Simulation summary

HSE06-D3(BJ)//r2SCAN+rVV10 run on (110) facet of ZnF2, vacancy left by removing a top Zn atom (originally bonded to 5 F) and 2 F, 1.65 nm² cell (remark: not checked against measurements) finished: change in energy once the other metal atoms can change sites = -0.65 eV
r2SCAN-D4//ωB97X-D3(BJ) run on gas-phase dissociative electron attachment e⁻ + RuCp(allyl)(CO) → Ru(allyl)(CO)⁻ + Cp (remark: not checked against measurements; a ground state's spin is unsure) finished: thermochemical threshold at 0 K = 3.08 eV
ωB97M-V//ωB97X-D3(BJ) run on gas-phase fragmentation of WS2⁺ to S⁺ and neutral WS (remark: not checked against measurements; a ground state's spin is unsure) finished: D(0 K) = 7.27 eV
RPBE//rev-vdW-DF2 run on NO on Ir(211) (remark: the same calculation in rev-vdW-DF2 missed its lab check) finished: ΔE_ads (negative for stable adsorption) = -2.52 eV, formation energy w.r.t. NH3(g) + H2O(g) + H2(g) = 1.58 eV
r2SCAN+rVV10 run on model of the native oxide film on cobalt, wurtzite CoO(0001) with bridging OH at a surface density of 5.7 nm⁻², full inhibitor layer of acetic acid (bound by AcOH + OH* → C2H3O2* + H2O), 1.40 nm² cell, 5.7 molecules per nm² (remark: this method missed its lab check on layers' densities and losses) finished: reaction energy per molecule, averaged over the layer = -0.97 eV, ΔEr of re-attaching the weakest-held molecule = -0.92 eV
r²SCAN run on cubic RuAl [#221], substitutional copper on the ruthenium site (Cu_Ru) (remark: not checked against measurements) finished: formation energy relative to the most stable Cu site in the extreme Ru-rich limit, where a native defect has zero formation energy = 0.00 eV, formation energy relative to the most stable Cu site in the extreme Al-rich limit, where a native defect has zero formation energy = 0.00 eV, formation energy relative to the most stable Cu site, at the midpoint of the chemical potential range = 0.00 eV
a collision-limit estimate on ωB97M(2)//PBE0-D3(BJ) run on the gas-phase reaction TaCl4(NSi2H6) → TaCl4 + NSi2H6, NSi2H6: disilylamido (remark: not checked against measurements) finished: upper-limit estimate of log10(k∞ / s⁻¹) at T = 200 °C = -22.1, upper-limit estimate of log10(k∞ / s⁻¹) at T = 300 °C = -14.7, upper-limit estimate of log10(k∞ / s⁻¹) at T = 400 °C = -9.6
r2SCAN+rVV10 run on Mg-Si co-doped wurtzite GaN with 8.33% Mg and 8.33% Si on the cation sites, (0001) film at 0% biaxial strain, one quasi-random Ga40Mg4Si4N48 cell, single domain (remark: not checked against measurements) finished: piezoelectric tensor component e33 = 0.81 C/m², piezoelectric tensor component e31 = -0.45 C/m², piezoelectric tensor component e15 = -0.31 C/m², e31,eff of a substrate-clamped thin film = -0.66 C/m²
transition-state theory on HSE06-D3(BJ)//r2SCAN+rVV10 run on unpassivated clean InAs(110) surface, reaction Al (adatom) + In (top layer) → Al (top layer) + In (adatom) (an adatom's exchange into the top layer), 1.57 nm² cell (remark: not checked against measurements; its electronic state is in doubt) finished: log10 of the rate constant in s⁻¹ at 400 °C = 7.7, log10 of the rate constant in s⁻¹ at 550 °C = 8.6, log10 of the rate constant in s⁻¹ at 700 °C = 9.2
PBE0-D3(BJ)/SMD//B3LYP-D4 with no outer waters run on aqueous conversion of [Bi(C2H3N3)(H2O)7]³⁺ (square antiprismatic, singlet, ligand bound by 1 ring N, protonated at ring N) to [Bi(C2H3N3)(H2O)6]³⁺ (pentagonal bipyramidal, singlet, ligand bound by 1 ring N, protonated at ring N), balanced by liquid water; ligand, in any protonation state: 1,2,4-triazole (remark: not checked against measurements) finished: standard Gibbs energy change at 25 °C = 13.3 kJ/mol
rev-vdW-DF2 run on clean Cu(100), ordered monolayer of the phosphonic acid C10H6F17O3P (R-PO(OH)2 → RPO3H* + ½ H2, R = 1H,1H,2H,2H-perfluorodecyl), 2.63 molecules per nm², 1 per cell (remark: this kind of calculation missed its lab check; such tilts were far too large) finished: chain tilt angle from the surface normal = 52 deg
scalar-relativistic PBE0 run on pair of neutral V and Rh atoms in vacuum, lowest electronic state found, head-on collision, by centre-of-mass energy (remark: not checked against measurements) finished: distance of closest approach at 1 eV = 1.559 Å, distance of closest approach at 3 eV = 1.504 Å, distance of closest approach at 10 eV = 1.385 Å, distance of closest approach at 30 eV = 1.224 Å, distance of closest approach at 100 eV = 1.005 Å, distance of closest approach at 300 eV = 0.799 Å
harmonic transition-state theory on RPBE//rev-vdW-DF2 run on scission of surface-bound CHNH2 into surface-bound NH2 and CH on Rh(111) finished: base-10 logarithm of the forward reaction rate constant in s⁻¹ at 200 °C = 3.6, base-10 logarithm of the forward reaction rate constant in s⁻¹ at 300 °C = 5.4, base-10 logarithm of the forward reaction rate constant in s⁻¹ at 400 °C = 6.7, log₁₀(k_−1/s⁻¹), reverse step, per site with θ = 1 for each reacting adsorbate, T = 300 °C = 1.3
r²SCAN run on amorphous 1:3:2 indium-gallium-zinc oxide, O atom (bonded to 3 Ga; 2.88 Å from the defect) at an O vacancy (charge +2; the missing O was bonded to 1 In and 2 Ga; nearest metals Ga at 2.3 Å, In at 2.3 Å, Ga at 2.8 Å, Ga at 3.2 Å and Ga at 3.2 Å) (remark: such values missed their lab check; a learned potential made the glass) finished: oxygen-17 quadrupolar coupling C_Q = 4.98 MHz, EFG asymmetry parameter η = 0.31
HSE run on Si, substitutional palladium impurity (Pd_Si), in its lowest form at each charge finished: E_f(strained) − E_f(unstrained) for q = +1 at EF = E_VBM, hydrostatic ΔV/V0 = -1.5% = -11 meV, E_f(strained) − E_f(unstrained) for q = +1 at EF = E_VBM, hydrostatic ΔV/V0 = +1.5% = 9 meV, strain-induced change in formation energy of the defect in charge state +1 with the Fermi level at the valence band maximum, most favourable orientation, (001) biaxial strain of -2% = -107 meV, strain-induced change in formation energy of the defect in charge state +1 with the Fermi level at the valence band maximum, most favourable orientation, (001) biaxial strain of +2% = 79 meV, E_form(ε = -1%) − E_form(ε = 0), uniaxial σ ∥ [110], q = +1, EF = EV, lowest-energy orientation = 35 meV, E_form(ε = +1%) − E_form(ε = 0), uniaxial σ ∥ [110], q = +1, EF = EV, lowest-energy orientation = -28 meV
r2SCAN on r2SCAN+rVV10 geometries run on amorphous InGaZnO4 with a surface OH density of 6.9 nm⁻², surface O atom (bonded to Ga, and to Si of the adsorbate; 0.4 Å below the adsorbate-free surface's top heavy atom; one of 2 alike) beside the adsorbed product of the step O-H* + O-SiMe2(NMe2)* → (O)2SiMe2* + HNMe2 (earlier: SiMe2(NMe2)2 binds at O-H and loses NMe2 as HNMe2), coverage 0.86 per nm² (remark: one small patch, and a learned potential made the glass; the surface is metastable, as it has a lower form; the product may have lower forms) finished: ground-state Bader charge of O = -1.48 e, Bader charge of O with the core hole (hole charge included) = -0.85 e
a collision-limit estimate on CCSD(T)//PBE0-D3(BJ) run on gas-phase reaction AlH2(OMe) → AlH2 + OMe (remark: not checked against measurements) finished: upper-limit estimate of log10(k∞ / s⁻¹) at T = 200 °C = -35.8, upper-limit estimate of log10(k∞ / s⁻¹) at T = 300 °C = -26.5, upper-limit estimate of log10(k∞ / s⁻¹) at T = 400 °C = -19.9
r2SCAN+rVV10 run on tetragonal P42/nmc HfO2 with Al substituting 6.25% of the cation sites and charge-compensating vacancies on 1.56% of the O sites, clamped to the polar phase's (001) plane at +1% biaxial strain, in its own lowest orientation, one quasi-random Hf30Al2O63 cell (remark: the tetragonal cell is distorted, and is tetragonal only on average) finished: volume/cation = 33.44 Å^3, σin-plane, mean (+ tensile, − compressive) = 3.7 GPa
r²SCAN run on amorphous indium gallium oxide with an atomic In:Ga ratio of 1:2, O atom (bonded to 3 Ga at 1.88 to 1.94 Å), defect-free, quenched sample 1 (remark: such values missed their lab check; a learned potential made the glass) finished: oxygen-17 quadrupolar coupling C_Q = 6.46 MHz, EFG asymmetry parameter η = 0.22
HSE run on monoclinic HfO2 [#14], substitutional hydrogen on the oxygen site (H_O), threefold O site, charge +1 finished: H self-force constant along the softest principal axis = 2.1 eV/Å², intermediate principal value of the onsite force-constant tensor Φii of the hydrogen atom = 4.7 eV/Å², on-site force constant of H along the stiffest direction = 7.1 eV/Å²
r2SCAN+rVV10//rev-vdW-DF2 run on RuCl(CO)2 on Ru(0001) (remark: the same calculation in rev-vdW-DF2 missed its lab check) finished: ΔEf (vs. Ru(s), CH4(g), H2O(g), HCl(g), H2(g)) = 1.72 eV
PBE0-D3(BJ)/SMD//B3LYP-D4 with no outer waters run on aqueous conversion of [CoF5(H2O)]²⁻ (octahedral, singlet) to [CoF5]²⁻ (trigonal bipyramidal, quintet), balanced by liquid water (remark: not checked against measurements; a species may have a lower form) finished: standard Gibbs energy change at 25 °C = -65.8 kJ/mol
binary-encounter-Bethe (BEB) theory on Hartree-Fock orbitals with an ωB97M-V threshold run on gaseous GeCl4(NH3), name: amminetetrachlorogermanium (remark: not checked against measurements) finished: total ionization cross section at an incident electron energy of 12 eV = 0.302 Å², total ionization cross section at an incident electron energy of 15 eV = 2.21 Å², total ionization cross section at an incident electron energy of 20 eV = 6.46 Å², total ionization cross section at an incident electron energy of 30 eV = 12.4 Å², total ionization cross section at an incident electron energy of 50 eV = 17.2 Å², total ionization cross section at an incident electron energy of 70 eV = 18.0 Å²
r²SCAN run on O at the Mo/TaN coincidence phase boundary, (110) plane of Mo against the N-terminated (0001) plane of WC-type TaN, one solute atom per 1.05 nm², matched at 15:14 surface cells, rotated by 0.4°, TaN strained by 1.4% and -0.7% (remark: this method missed its lab check; an idealized interface, with no sites tried inside the TaN; the fracture surfaces are metastable; the host has moments that may be an artifact) finished: change in Griffith work of interfacial separation per solute atom (Rice-Wang, negative if embrittling), solute on the TaN fracture surface = -1.00 eV, ΔW_sep (solute on the TaN fracture surface) = -0.15 J/m²
r2SCAN+rVV10 run on single Na atom on freestanding 1T-PtSe2 monolayer with two Se vacancies at nearest sites on opposite faces (remark: this method missed its lab check) finished: adsorption energy at the most stable site, relative to the isolated atom (positive = bound) = 2.78 eV, energy at the penetration transition state, referenced to the free atom = -1.07 eV, most favorable site energy measured from bulk sodium = -1.65 eV, energy relative to bulk Na at the transition state for passing through = 0.06 eV, ΔE_min (ref. adatom on pristine sheet) = -1.08 eV, energy relative to an adatom on the pristine sheet at the transition state for passing through = 0.63 eV
optB88-vdW//rev-vdW-DF2 run on the reaction Mo(NH3)(OH)* → MoO(NH3)* + H* on Mo/N-terminated β-Mo2N(001) (remark: this method puts whole depositions too far uphill) finished: reaction energy relative to isolated adsorbed species, without coadsorbate interactions = -0.65 eV
CCSD(T)//ωB97X-D3(BJ) run on the gas-phase dissociative electron attachment e⁻ + RhOCl → RhO⁻ + Cl (remark: not checked against measurements; some of this molecule's thresholds have a large triples correction; spin-contaminated) finished: thermochemical threshold at 0 K = 1.75 eV
PBE0-D3(BJ)/SMD//B3LYP-D4 with 12 explicit outer waters run on the aqueous equilibrium [TaO(OH)3(H2O)2] + C3H6O3 ⇌ [Ta(C3H4O3)(OH)3(H2O)] + 2 H2O, ligand, in any protonation state: L-lactate (remark: not checked against measurements, and ωB97M-V/SMD's mean absolute error on binding constants is 1.8 log units) finished: base-10 logarithm of the equilibrium constant at 25 °C = 9.6
r2SCAN-D4//ωB97X-D3(BJ) run on gas-phase dissociative electron attachment e⁻ + SiBr(OMe)2 → SiBr(OMe) + OCH3⁻ (remark: not checked against measurements) finished: thermochemical threshold at 0 K = 1.55 eV
GGA-PBEsol run on polar orthorhombic (Pca21) Hf0.5Zr0.5O2 with Gd on 12.5% of the cation sites, Si on 6.25% of the cation sites and compensating vacancies on 3.12% of the O sites, stress-free, one quasi-random Hf13Zr13Gd4Si2O62 cell, lowest unconstrained path found for polarization reversal in 32 formula units (remark: not checked against measurements; a more distorted form of the stress-free polar phase is lower) finished: switching barrier Eb = 79.3 meV per formula unit
CCSD(T)//PBE0-D3(BJ) run on gas-phase reaction InCl2(SMe) → InCl2 + SMe (remark: not checked against measurements) finished: BDE_298 = 271.3 kJ/mol
r²SCAN run on AlN, titanium–lithium complex (Ti_Al–Li_Al), in its lowest form at each charge (remark: not checked against measurements) finished: charge-state -2 relaxation volume, Fermi level pinned to the valence band edge = 7.8 Å^3, relaxation volume for q = -2, EF at the CBM = -5.7 Å^3, linear strain dependence of the formation energy under in-plane biaxial tension on (001), defect charge -2, Fermi level pinned at the valence band edge = -468 meV/%, minimum ∂E_form/∂ε over orientations, uniaxial tension along [100] with lateral relaxation, charge state -2, Fermi level at Ev = -168 meV/%, upper limit over orientations of the formation energy vs. tensile strain slope, uniaxial stress along [100], charge -2, Fermi energy at the valence band edge = -166 meV/%